{"compound": "CsHSe", "space_group": "R3m, No. 160", "system": "(11-20)-oriented surface, d_slab = 11.2 Å", "method": "DFT (LDA)", "electron affinity (EA) [eV]": 1.49}
{"compound": "Cu2SnTe3", "space_group": "Cc, No. 9", "method": "DFT-PBEsol", "density of states within about 0.4 eV of the Fermi energy [states/eV per atom]": 0.246}